The reaction C3H8(g) → CH(CH3)2* + H* (dissociative adsorption; CH(CH3)2 goes to the Al atom and H to the N atom) at two top atoms that face each other across a trough (bare Al and bare N) on clean AlN(10-10) (1.23 nm² cell) was studied in r²SCAN+rVV10, where its length of the new carbon–aluminum bond in the reaction product equals 2.01 Å and its length of the new hydrogen–nitrogen bond in the reaction product equals 1.02 Å.